DFT results

[revTPSS] (100)-oriented Pb2SnSeTe2 surface (space group #44), 8.9 Å film: electron affinity χ = 3.80 eV
[HSE06@PBE] BN (space group #187), atomically thin sheet, 1 layer: electron affinity χ = 0.99 eV [lab value: BN (cubic, F-43m): electron affinity = -0.3 eV]
[r²SCAN+D4] (110)-oriented zinc-blende ZnTe surface, 8.7 Å film: electron affinity χ = 3.07 eV [lab value: ZnTe (zincblende, F-43m): electron affinity = 3.53 eV]
[revPBE] Pb4S3Se (space group R-3m), (10-10) surface, 3.7 Å film: electron affinity χ = 3.27 eV
[SCAN] (001)-oriented rock-salt NaF surface (space group #225), 13.9 Å film: electron affinity χ = 0.64 eV
[r²SCAN+rVV10] (100)-oriented BiVO4 surface (space group #125), 8.4 Å film: electron affinity χ = 5.60 eV
[WC] (010)-oriented Ga5P4As surface (space group #8), 7.9 Å film: electron affinity χ = 4.13 eV
[DFT-LDA] 1T-HfS2 (space group P-3m1), sheet, 1 layer: electron affinity χ = 5.48 eV
[PBE0@PBE] (110)-oriented Pb3SeTe2 surface (space group #139), 12.7 Å film: electron affinity χ = 3.12 eV
[r2SCAN meta-GGA] (10-10)-oriented wurtzite InAs surface, 7.4 Å film: electron affinity χ = 4.02 eV [lab value: InAs (F-43m): electron affinity = 4.9 eV (300 K)]
[HSE06@PBE] BiSbSe3, neutral Se vacancy (next to 2 Bi and 1 Sb) in a sheet, 20-atom cell: electron affinity χ = 4.59 eV
[DFT-LDA] (11-20)-oriented Si3GeSn2 surface (space group #156), 4.2 Å film, hydrogen-capped: electron affinity χ = 3.06 eV
[r2SCAN meta-GGA] (11-20)-oriented CdZn4S5 surface (space group #160), 7.7 Å film: electron affinity χ = 3.57 eV
[DFT (PBEsol)] CdHgSeTe (space group P3m1), (11-20) surface, 6.7 Å film: electron affinity χ = 4.24 eV
[DFT-LDA] CdZnSb3I (space group Cc), (010) surface, 10.0 Å film: electron affinity χ = 4.59 eV
[DFT (PBEsol)] W2MoS5Se, atomically thin sheet (remark: doubtful): electron affinity χ = 4.15 eV
[DFT (PBEsol)] (11-20)-oriented Li2SnN2 surface (space group #164), 9.8 Å film: electron affinity χ = 3.58 eV
[HSE06@PBE] (100)-oriented GaAl2Sb2As surface (space group #44), 10.7 Å film: electron affinity χ = 3.94 eV
[DFT (PBEsol)] (001)-oriented rock-salt YN surface (space group #225), 7.3 Å film: electron affinity χ = 3.00 eV
[HSE06@PBE] BiSbTe3, Se incorporated on the Te sublattice (next to 2 Bi and 1 Sb) in a sheet, 1 in 12 (remark: doubtful): electron affinity χ = 4.34 eV
[LAK] (001)-oriented LiAlO2 surface (space group #92), 9.4 Å film: electron affinity χ = 2.28 eV
[r²SCAN+rVV10] (0001)-oriented ilmenite MgTiO3 surface, 4.6 Å film: electron affinity χ = 1.26 eV
[revPBE] (11-20)-oriented CdZnSeTe surface (space group #156), 6.4 Å film: electron affinity χ = 3.45 eV
[DFT (PBEsol)] LiGaSe2 (space group I-42d), (110) surface, 10.4 Å film: electron affinity χ = 3.73 eV